Ba3CuPtO6 (space group C2/c) | r²SCAN | formation enthalpy: -2.03 eV atom⁻¹
Ag2OF2 (space group C2/m) | r²SCAN | formation enthalpy: -0.87 eV atom⁻¹
KEu2Br6 (space group P-31m) | r2SCAN+rVV10 | formation enthalpy: -2.10 eV atom⁻¹
Tl2PuTe2O8 (space group P-1) | r2SCAN+rVV10 | formation enthalpy: -1.60 eV atom⁻¹
La6Pt2C (space group P21/c) | r²SCAN | formation enthalpy: -0.67 eV atom⁻¹
Ti3Sb (space group Pm-3n) | r²SCAN | formation enthalpy: -0.44 eV atom⁻¹
Rb4K2Hg2O (space group C2/m) | r²SCAN | formation enthalpy: -0.46 eV atom⁻¹
CsAg2TcBr8 (space group P-1) | r2SCAN+rVV10 | formation enthalpy: -0.73 eV atom⁻¹
Sc5Te (space group P4/mmm) | r²SCAN | formation enthalpy: -0.38 eV atom⁻¹
CoPd2S2 (space group Ibam) | r²SCAN | formation enthalpy: -0.29 eV atom⁻¹
Li3AlF6 (space group Pna21) | r²SCAN | formation enthalpy: -3.47 eV atom⁻¹ [experiment: formation enthalpy = -3383.6 kJ/mol (298 K)]
Ba2RhPdBi4 (space group Amm2) | r2SCAN+rVV10 | formation enthalpy: -0.72 eV atom⁻¹
C10H15NO2 (space group P-1) | r2SCAN+rVV10 | formation enthalpy: -0.13 eV atom⁻¹
LaGdCu2O2Te2 (space group P4mm) | r²SCAN | formation enthalpy: -2.03 eV atom⁻¹
IrNb4Se10 (space group P-1) | r2SCAN+rVV10 | formation enthalpy: -0.84 eV atom⁻¹
Tl3Bi3NpSe8 (space group R-3m) | r2SCAN+rVV10 | formation enthalpy: -0.70 eV atom⁻¹